DFT results

orthorhombic Ge4Hf3NbTa4 in Amm2
functional: HSE06
DOS within ~0.4 eV of EF: 0.268 states/eV per atom

Hf6Al3CN2 in C2/m
functional: HSE06
DOS within ~0.4 eV of EF: 0.243 states/eV per atom
highest Gamma-point phonon wavenumber of the calculated cell: 653.4 cm⁻¹

monoclinic ordered Ba0.5Sr0.5Bi5 in C2/m
functional: PBEsol
DOS within ~0.4 eV of EF: 0.521 states/eV per atom
highest Gamma-point phonon wavenumber of the calculated cell: 119.9 cm⁻¹
mixing energy relative to BaBi5 and SrBi5 in the Immm structure: -0.357 meV atom⁻¹

Cr6PdPtN2 in Fm-3m
functional: HSE06
DOS within ~0.4 eV of EF: 0.588 states/eV per atom
Hill shear modulus: 195.8 GPa
polycrystalline Young's modulus (Hill): 478.1 GPa
highest Gamma-point phonon wavenumber of the calculated cell: 727.9 cm⁻¹
polycrystalline Poisson's ratio ν (Hill average): 0.221
longitudinal sound speed in the polycrystalline material: 7.482 km/s